1. Ba3Cu2Si4 (C2/m, monoclinic): HISS+SOC DOS within ~0.2 eV of EF 0.455 states/eV per atom
2. Mg3RuPd2Sn3 (P-62m, hexagonal): vdW-DF2 (remark: doubtful) DOS within ~0.2 eV of EF 0.491 states/eV per atom
3. rock-salt yttrium monoselenide(001) (Fm-3m, cubic), 8.5 Å thick: WC DOS within ~0.2 eV of EF 0.412 states/eV per atom
4. La2Pd3Zn6(10-10) (P-62m, hexagonal), 19.8 Å thick: HSE06 DOS within ~0.2 eV of EF 0.413 states/eV per atom
5. Fe2Ir5Ni2, (001)-oriented slab, film thickness ~11 Å, plane indexed on the ordered lattice, Cu replacing the outermost Fe atoms: PBEsol DOS within ~0.2 eV of EF 1.205 states/eV per atom, spin polarization near the Fermi level 0.71 %, maximum spin magnetic moment on a single atom 2.458 Bohr magnetons
6. HfZr2N (Immm, orthorhombic): TM DOS within ~0.2 eV of EF 0.534 states/eV per atom, mean carrier speed at the Fermi energy 3.763 10⁵ m/s
7. ordered Ba2.5Ca0.5Mg2(110) (P4/mmm, tetragonal), 12.2 Å thick: r2SCAN DOS within ~0.2 eV of EF 1.129 states/eV per atom
8. CoCu4, (0001) film, about 10 Å thick ({111} on the underlying cubic axes), with Fe for the outermost Cu: LDA (VWN) DOS within ~0.2 eV of EF 1.149 states/eV per atom, spin polarization near the Fermi level -53.48 %, maximum spin magnetic moment on a single atom 2.380 Bohr magnetons